DFT results

At the WC level, CsH₂I (Pmmn, orthorhombic) (under biaxial strain of +2.4% in the (001) plane) shows a computed lowest direct bandgap of 4.431 eV.
According to DFT-r2SCAN, MgHg₅Se₄Te₂ (P3m1, trigonal) (under biaxial strain of -1% in the (0001) plane) (remark: without LO-TO splitting) has a highest optical phonon frequency at Γ of 252 cm^-1.
At the DFT-r2SCAN level, La2TaNbSe8 (C2) (on the lattice of Lu2TaNbSe8) (remark: without LO-TO splitting) shows a highest optical phonon frequency at Γ of 295 cm^-1.
According to MACE-MPA-0 (machine-learned potential), SnSi₇C₂Ge₆ (Imm2, orthorhombic) (remark: without LO-TO splitting) has a highest optical phonon frequency at Γ of 472 cm^-1.
According to DFT-r2SCAN, MgTiSe₃ (R-3, rhombohedral) has a CBM effective mass of 1.10 m_0.
According to DFT-r2SCAN, VCo₂Zn (P4/mmm, tetragonal) (applied [110]–[001] shear of +1.5%) has a computed energy band gap of 0.00 eV.
At the DFT (LDA) level, ScI3 (R-3) (+3% biaxial strain in the (0001) plane) shows a total energy per atom referenced to zero strain of 7.472 meV atom⁻¹ and a ⟨σ∥⟩ (tension positive) of 1.094 GPa.
At the DFT-PBEsol level, Ba₄PoTe₃ (Pm-3m, cubic) (remark: without LO-TO splitting) shows a highest optical phonon frequency at Γ of 100 cm^-1.
According to PET-OMat-S (machine-learned potential), Mo₂PtNi (I4/mmm, tetragonal) has a polycrystalline shear modulus in the Voigt-Reuss-Hill approximation of 100.6 GPa, a Young's modulus E in the Hill approximation of 265.4 GPa, a C11 of 310.1 GPa, a C12 of 231.7 GPa, a C13 of 189.7 GPa and a C33 of 356.0 GPa.
At the DFT-PBEsol level, NaYLuF₇ (Amm2, orthorhombic) (remark: without LO-TO splitting) shows a highest optical phonon frequency at Γ of 523 cm^-1.
According to DFT (LDA), CsLi₂F₃ (I4/mmm, tetragonal) has a formation energy per atom of -3.03 eV atom⁻¹.
According to DFT-r2SCAN, Ba4CaSe5 (R-3m) (on the lattice of Ba4CaTe5) has a lowest zone-centre optic mode frequency (negative when imaginary) of 26.35 cm^-1.
According to DFT-PBEsol, alpha-beryllia (applied [11-20]–[0001] shear of +5.4%) (remark: without LO-TO splitting) has a highest optical phonon frequency at Γ of 874 cm^-1. In the lab, unstrained BeO (bromellite, P63mc) shows a highest zone-centre phonon of 1097 cm⁻¹ (Raman).
At the MACE-MPA-0 (machine-learned potential) level, InSnSb (P3m1) shows an atomic volume of 30.1 Å³/atom.
At the DFT-HSE06 level, WRu₂Ni (P4/mmm, tetragonal) (+1% strain applied along the [001] axis) (remark: without LO-TO splitting) shows a highest optical phonon frequency at Γ of 255 cm^-1.
At the PET-MAD-S 1.6 (machine-learned potential) level, Ir₅Pt₃ (P4/mmm, tetragonal) (under 7.5 GPa pressure) shows an atomic volume of 14.2 Å³/atom.
According to DFT-HSE06, CaMg₂H₆ (P4/mmm, tetragonal) ((110) in-plane biaxial strain of +2.4%, no out-of-plane cell relaxation) has a computed energy band gap of 3.49 eV.
At the DFT-r2SCAN level, AgCu2I4 (I-4) shows an a-axis length of 6.184 Å, a unit-cell parameter c of 11.90 Å, a ρ_calc of 5.417 g/cm3 and an average nearest-neighbor distance of 2.615 Å.
According to mBEEF, InGa₂AlSb₂As₂ (Cm, monoclinic) (-2% strain applied along the [001] axis) has a computed energy band gap of 0.49 eV.
At the DFT-PBEsol level, Sr₂AgAuO₄ (C2/m, monoclinic) shows a computed energy band gap of 0.73 eV.
At the DFT-HSE06 level, HgAl₂ (Fm-3m, cubic) shows a lowest zone-centre optic mode frequency (negative when imaginary) of 204.3 cm^-1.
At the M06-SX level, NaZnSeH (R-3m) (+1.5% biaxial strain in the (11-20) plane) shows a computed lowest direct bandgap of 3.637 eV.
At the PET-MAD-S 1.6 (machine-learned potential) level, GePb₅C₂ (R3m, rhombohedral) shows an atomic volume of 25.9 Å³/atom.
At the DSH level, BaCa₂S₃ (Immm, orthorhombic) shows a computed energy band gap of 4.09 eV.
At the DFT-PBEsol level, LuCuSe₂ (C2/m, monoclinic) shows a K0 of 59 GPa.
At the DFT-PBEsol level, RuPdInGa (Pmmm) shows a ρ(300 K) of 17.7 uOhm cm.
According to r2SCAN+D3(BJ), NaLiMg₂I₆ (Cm, monoclinic) has a CBM effective mass of 0.32 m_0.
According to DFT-HSE06, LaCu₅F₈ (I-4m2, tetragonal) (remark: without LO-TO splitting) has a highest optical phonon frequency at Γ of 527 cm^-1.
According to DFT-HSE06, YZr2N3 (I4/mmm) (remark: without LO-TO splitting) has a highest optical phonon frequency at Γ of 518 cm^-1.
According to DFT-PBEsol, CaAl₃Zn (I4mm, tetragonal) has a lowest zone-centre optic mode frequency (negative when imaginary) of 127.8 cm^-1, an ab-plane electron-phonon resistivity at 300 K of 7.558 uOhm cm, a c-axis resistivity due to electron-phonon scattering at 300 K of 36.91 uOhm cm, an electron-phonon coupling constant λ of 0.212 and an electronic mean free path at T = 300 K of 22.11 nm.
At the DFT-HSE06 level, RuIr (P-6m2, hexagonal) shows a computed energy band gap of 0.00 eV.
At the N12 level, AlB₂P₂As (Imm2, orthorhombic) (under 2.5 GPa pressure) shows a computed energy band gap of 0.26 eV.